* CrZnAl2 [P4/mmm, #123]: r2SCAN meta-GGA reflectance at 450 nm 50 %, reflectance at 550 nm 56 %, reflectance at 633 nm 53 %, reflectance at 650 nm 54 %
* ThHg3 [P63/mmc]: r2SCAN meta-GGA reflectance at 450 nm 42 %, reflectance at 550 nm 61 %, reflectance at 633 nm 69 %, reflectance at 650 nm 70 %
* Mg2Pd3Au4 [C2/m]: r2SCAN meta-GGA reflectance at 450 nm 51 %, reflectance at 550 nm 57 %, reflectance at 633 nm 61 %, reflectance at 650 nm 62 %
* RuRhCuSi [F-43m, #216]: r2SCAN meta-GGA reflectance at 450 nm 45 %, reflectance at 550 nm 49 %, reflectance at 633 nm 51 %, reflectance at 650 nm 52 %